transition-state theory on rev-vdW-DF2//r2SCAN+rVV10 (no better than guessing on published processes) run on clean (110) surface of tungsten in comparison with amorphous SiO₂ bearing 4.1 OH per square nanometer, initial uptake of tetrakis(ethylmethylamido)hafnium after the inhibitor 3-hexyne (100 Pa; a layer with a one-molecule gap in each cell wherever it stays), precursor gas at 10 Pa (remark: this method missed its lab check on sticking probabilities; first steps on ideal surfaces, not a film's selectivity; one patch of a glass that a learned potential made; the slab has a lower form; this approach missed its lab check on selectivity; uptake on SiO2 may be too high; uptake on W(110) is rough) finished: log10 uptake rate on W(110) minus log10 uptake rate on SiO₂ at 150 °C = -9.4, log10 uptake rate on W(110) minus log10 uptake rate on SiO₂ at 250 °C = -9.7, log10 uptake rate on W(110) minus log10 uptake rate on SiO₂ at 350 °C = -9.9
transition-state theory on rev-vdW-DF2//r2SCAN+rVV10 run on bare Co(0001) surface, bis(ethylcyclopentadienyl)ruthenium adsorbed on a full inhibitor layer of butanethiol (bound by BuSH → C4H9S* + ½ H2; 6.1 per nm²), 1.47 nm² periodic slab, gas held at 10 Pa (remark: not checked against measurements; with estimated vibrations) finished: log10 θ_eq of the intact molecule at 250 °C, neglecting reactions = -10.9
r2SCAN + transition-state theory with r2SCAN vibrations run on CuAl2 [I4/mcm], 0.2 at.% excess Al (remark: this method missed its lab check on diffusion in compounds; a lower path may exist) finished: activation energy for net-transport (non-tracer) diffusion of Al in the basal plane at 300 °C = 2.01 eV, log10 of the mass-transport (not tracer) diffusion coefficient of Al in cm²/s at 100 °C in the basal plane = -27.7, log10 of the mass-transport (not tracer) diffusion coefficient of Al in cm²/s at 300 °C in the basal plane = -18.2, log10 of the mass-transport (not tracer) diffusion coefficient of Al in cm²/s at 400 °C in the basal plane = -15.6, pre-exponential factor of the net-transport (non-tracer) diffusion coefficient of Al in the basal plane = 0.3 cm²/s, ΔV* for Al diffusion ⊥ c (net transport, not tracer) = 1.05 atomic volumes
PBEsol (partly with r2SCAN force constants) + T-matrix and Boltzmann transport run on 4H-SiC [P63mc], Ge on Si's site, 4H polytype, hexagonal (h) Si site, neutral, 1e20 defects/cm³, averaged over directions (remark: the same calculation in r2SCAN missed its lab check) finished: LTC at 300 K with the defect modelled solely by its mass difference ΔM = 220 W/(m·K), lattice thermal conductivity κ_L at 300 K including only the force-constant perturbation of the defect = 407 W/(m·K)